{"compound": "bare TiC(100) vs. amorphous SiO₂ (4.1 OH nm⁻²)", "system": "initial uptake of HfCl4 with no inhibitor, precursor at 10 Pa", "method": "transition-state theory on rev-vdW-DF2//r2SCAN+rVV10 (no better than guessing on published processes)", "remark": "this method missed its lab check on sticking probabilities; first steps on ideal surfaces, not a film's selectivity; one patch of a glass that a learned potential made; the slab has a lower form; this approach missed its lab check on selectivity; uptake on TiC(100) may be too high", "log10 of the uptake rate on TiC(100) over that on SiO2 (150 °C)": 0.1, "log10 of the uptake rate on TiC(100) over that on SiO2 (250 °C)": 0.4, "log10 of the uptake rate on TiC(100) over that on SiO2 (350 °C)": 1}